r2SCAN with HSE06 band edges predicts that antisite calcium on the bismuth sublattice (CaBi) in Ca2BiO2(AsO4) (space group Cmc21, No. 36) (in the growth environment that most promotes this defect) has a charge-state 0 formation energy (E_F at the VB maximum) of 0.97 eV.
r²SCAN gives CuAl3As2Se2 (space group P-4m2, No. 115) (remark: signs depend on the cell's orientation) a SHG coefficient d31 of 9.29 pm/V.
HSE06 with spin–orbit coupling gives Cu3AsO4 (space group I-42m, No. 121) a relaxation-time-normalized electrical conductivity of the undoped crystal at 300 K of 0.0019 ×10¹⁸ per Ω m s, a relaxation-time-normalized electrical conductivity of the undoped crystal at 600 K of 0.27 ×10¹⁸ per Ω m s and a relaxation-time-normalized electrical conductivity of the undoped crystal at 900 K of 1.7 ×10¹⁸ per Ω m s.
r²SCAN gives NiIr4 (space group I4/m) an EFG tensor eigenvalue V_zz for Ir of -4.42 ×10²¹ V/m² and an Ir-site field-gradient asymmetry parameter of 0.95.
r2SCAN+rVV10 gives Sr5P3 (space group C2/m, No. 12) an energy above the hull (EAH) of 90 meV per atom.
r2SCAN with spin–orbit coupling gives ZrMnC (space group P-62m) a magnetocrystalline anisotropy constant of -0.50 MJ/m³ and an anisotropy energy E_ani of -0.11 meV per magnetic atom.
r²SCAN gives ordered ZnTe0.5S0.5 (space group Cm, No. 8) a one-dimensional rms displacement of Zn atoms at 298 K of 0.114 angstrom, a one-dimensional rms displacement of Te atoms at 298 K of 0.099 angstrom and a one-dimensional rms displacement of S atoms at 298 K of 0.096 angstrom.
r²SCAN gives Ba5Rh2Au2 (space group Cmce, No. 64) an EFG tensor eigenvalue V_zz for Au of -7.90 ×10²¹ V/m², an Au-site field-gradient asymmetry parameter of 0.15, a magnitude of the Au quadrupole coupling constant of 105 MHz and a highest nuclear quadrupole resonance frequency of gold of 52.5 MHz.